First-principles data

YMgNi in Cmcm by r²SCAN => mass density 4.48 g/cm3, decomposition energy ΔE_d (compound minus competing phases) -12 meV atom⁻¹, crystal binding energy relative to isolated atoms 3.78 eV/atom, total DOS at the Fermi energy 0.63 per eV per atom
ordered In₀.₇₅Ga₀.₂₅Te in I4̄2m, No. 121 by r²SCAN => mass density 5.96 g/cm3, decomposition energy ΔE_d (compound minus competing phases) 101 meV atom⁻¹, crystal binding energy relative to isolated atoms 2.76 eV/atom
Ti₄C₃N in Pm3̄m, No. 221 by OFR2 => mass density 5.08 g/cm3, total DOS at the Fermi energy 0.23 per eV per atom
Sc4GeS2 in Cmcm by r2SCAN+rVV10 => mass density 3.90 g/cm3, decomposition energy ΔE_d (compound minus competing phases) 30 meV atom⁻¹, crystal binding energy relative to isolated atoms 5.43 eV/atom, total DOS at the Fermi energy 0.64 per eV per atom
CrMo₇Br₁₆Cl₈ in Cm, No. 8 by r2SCAN+U+rVV10 => mass density 4.19 g/cm3, decomposition energy ΔE_d (compound minus competing phases) 42 meV atom⁻¹
Ba₆IrPd₂ in Pnnm, No. 58 by r²SCAN => mass density 5.13 g/cm3, decomposition energy ΔE_d (compound minus competing phases) 17 meV atom⁻¹, crystal binding energy relative to isolated atoms 3.43 eV/atom, total DOS at the Fermi energy 0.64 per eV per atom
Rh₂Pd₁₃ in P1̄, No. 2 by GGA-PBEsol => mass density 12.21 g/cm3, decomposition energy ΔE_d (compound minus competing phases) 34 meV atom⁻¹, total DOS at the Fermi energy 2.17 per eV per atom
Ba₂Zn in I4/mmm, No. 139 by vdW-DF3-opt2 => mass density 4.59 g/cm3, decomposition energy ΔE_d (compound minus competing phases) -11 meV atom⁻¹, total DOS at the Fermi energy 1.16 per eV per atom